## RhAg2Cu2Al5 (Cm), strained +1.5% in shear between [001] and [010]
SevenNet-l3i5 (machine-learned potential) results
energy difference ΔE with respect to the unstrained lattice: 0.220 meV atom⁻¹
shear stress: 0.303 GPa

## ordered W0.75Mo0.25 (R-3m), biaxial ε∥ = +1%, (0001) plane
EAM (force field) results
energy difference ΔE with respect to the unstrained lattice: 5.216 meV atom⁻¹
mean in-plane stress (negative in compression): 5.225 GPa

## Ta5Ge3 (I4/mcm), +1.5% biaxial strain in the (001) plane, other dimensions held
PET-OMat-S (machine-learned potential) results
energy difference ΔE with respect to the unstrained lattice: 10.58 meV atom⁻¹
mean in-plane stress (negative in compression): 6.474 GPa

## perovskite MgGeO3 (Pnma), +0.5% biaxial strain in the (001) plane
rigid-ion Morse (force field) results
energy difference ΔE with respect to the unstrained lattice: 0.646 meV atom⁻¹
mean in-plane stress (negative in compression): 2.182 GPa

## YSeH (P-6m2), uniaxially strained by +2.4% along [11-20]
DFT-LDA results
energy difference ΔE with respect to the unstrained lattice: 4.567 meV atom⁻¹
uniaxial stress (+ tensile, − compressive): 3.914 GPa

## ordered Cd0.5Hg0.5Br2 (P-4m2), +1.5% biaxial strain parallel to (001), zero out-of-plane strain
DFT-LDA results
energy difference ΔE with respect to the unstrained lattice: 1.689 meV atom⁻¹
mean in-plane stress (negative in compression): 0.673 GPa

## SrY2CoO5 (Immm), biaxial ε∥ = -1.2%, (001) plane
PET-OMat-S (machine-learned potential) results
energy difference ΔE with respect to the unstrained lattice: 2.902 meV atom⁻¹
mean in-plane stress (negative in compression): -2.865 GPa

## rhodium(III) oxide (Rh2O3) (R-3c), biaxial ε∥ = +2%, (0001) plane
PET-OMat-S (machine-learned potential) results
energy difference ΔE with respect to the unstrained lattice: 7.887 meV atom⁻¹
mean in-plane stress (negative in compression): 5.912 GPa

## NaCl-type sodium hydride, uniaxially strained by -1.2% along [001]
GGA-PBEsol results
energy difference ΔE with respect to the unstrained lattice: 0.304 meV atom⁻¹
uniaxial stress (+ tensile, − compressive): -0.539 GPa

## In4O4SeS (P-6m2), -1% biaxial strain in the (0001) plane
AM05 results
energy difference ΔE with respect to the unstrained lattice: 1.899 meV atom⁻¹
mean in-plane stress (negative in compression): -1.941 GPa

## hexagonal zinc telluride (P6_3mc), biaxial ε∥ = +3%, (0001) plane
GGA-PBEsol results
energy difference ΔE with respect to the unstrained lattice: 15.32 meV atom⁻¹
mean in-plane stress (negative in compression): 2.860 GPa

## YTi4Cu3O12 (Im-3), +1.6% uniaxial strain along [111]
CHGNet 0.3.0 (machine-learned potential) results
energy difference ΔE with respect to the unstrained lattice: 1.332 meV atom⁻¹
uniaxial stress (+ tensile, − compressive): 2.596 GPa

## PdNiSi2 (Pmm2), uniaxially strained by -0.75% along [001]
PET-OMat-S (machine-learned potential) results
remark: doubtful
energy difference ΔE with respect to the unstrained lattice: 0.401 meV atom⁻¹
uniaxial stress (+ tensile, − compressive): -1.503 GPa

## ordered CuIn0.5Ga0.5Se2 (I-4), +2% biaxial strain parallel to (001), zero out-of-plane strain
PET-MAD-S 1.6 (machine-learned potential) results
energy difference ΔE with respect to the unstrained lattice: 7.230 meV atom⁻¹
mean in-plane stress (negative in compression): 2.387 GPa

## CoNi4Si10 (R-3m), -1.5% uniaxial strain along [0001]
GFN1-xTB (tight binding) results
energy difference ΔE with respect to the unstrained lattice: 0.839 meV atom⁻¹
uniaxial stress (+ tensile, − compressive): -1.230 GPa

## WMoO6 (Pmm2), +1.5% biaxial strain in the (010) plane, other dimensions held
PET-OMat-S (machine-learned potential) results
energy difference ΔE with respect to the unstrained lattice: 7.441 meV atom⁻¹
mean in-plane stress (negative in compression): 5.298 GPa